Computed values

| Crystal | Space group | Case | Method | Remark | Common logarithm of the vacancy content per matrix atom that puts half of the F in F–vacancy complexes at 100 °C | Common logarithm of the vacancy content per matrix atom that puts half of the F in F–vacancy complexes at 400 °C | Common logarithm of the vacancy content per matrix atom that puts half of the F in F–vacancy complexes at 800 °C |
|---|---|---|---|---|---|---|---|
| TiSi2 | Cmcm | F trapped at a vacancy of Ti | r2SCAN+rVV10 on rescaled r2SCAN geometries | not checked against measurements | -25.3 | -14.3 | -9.2 |
| titanium trialuminide | I4/mmm | F at a vacancy trap on the Ti sublattice | r²SCAN | not checked against measurements | -23.0 | -13.3 | -8.8 |